- triclinic Ge6 S1 Te5 (P1, no. 1), +1% biaxial strain in the (001) plane: PW91 harmonic average of the effective mass of holes over crystal directions 0.173 m_e
- monoclinic S4 Se2 Sn3 (Cm, no. 8), -2.25% biaxial strain in the (001) plane, other dimensions held: HSE06@PBE calculated Eg (direct) 1.638 eV